{"compound": "CsZnBiF6", "space_group": "#149", "method": "evGW0@PBEsol", "calculated smallest direct gap [eV]": 8.076}
{"compound": "GePtO4", "space_group": "#65", "method": "HSE06 hybrid DFT", "calculated smallest direct gap [eV]": 1.218}
{"compound": "ordered Hg0.75Zn0.25S", "space_group": "#160", "method": "TPSS", "remark": "doubtful: the gap is so narrow that the bands may be crossed or inverted", "calculated smallest direct gap [eV]": 0.026}
{"compound": "InAl4P3Bi2", "space_group": "#160", "system": "in the InAl4P3Sb2 lattice", "method": "r2SCAN meta-GGA", "calculated smallest direct gap [eV]": 0.300}
{"compound": "CsRbLi4AsP", "space_group": "Pmm2", "method": "r2SCAN+rVV10", "calculated smallest direct gap [eV]": 1.107}
{"compound": "ordered Ga0.6Al0.4P0.4Sb0.6", "space_group": "#160", "method": "HSE06 hybrid DFT", "calculated smallest direct gap [eV]": 0.800}
{"compound": "ordered SnPbSTe0.5Se0.5", "space_group": "#6", "method": "HSE06 hybrid DFT", "calculated smallest direct gap [eV]": 1.268}
{"compound": "SrPbHf2O6", "space_group": "Imm2", "method": "DFT-LDA", "calculated smallest direct gap [eV]": 3.578}
{"compound": "RbYS2", "space_group": "#164", "system": "in the RbScS2 lattice", "method": "DFT (PBEsol)", "calculated smallest direct gap [eV]": 2.287}
{"compound": "LiAgB2Se4", "space_group": "I-4", "method": "HSE06 hybrid DFT", "calculated smallest direct gap [eV]": 2.935}
{"compound": "RbTaO3 (rubidium tantalate)", "space_group": "#221", "method": "HLE17", "calculated smallest direct gap [eV]": 2.711}
{"compound": "CsLuSe2", "space_group": "P63/mmc", "system": "on the lattice of CsLuS2", "method": "HSE06 hybrid DFT", "calculated smallest direct gap [eV]": 3.348}